rock-salt MgS (Fm-3m), anion: S
functional: r2SCAN
hydrolysis energy (forming H2S): -0.43 eV per H₂O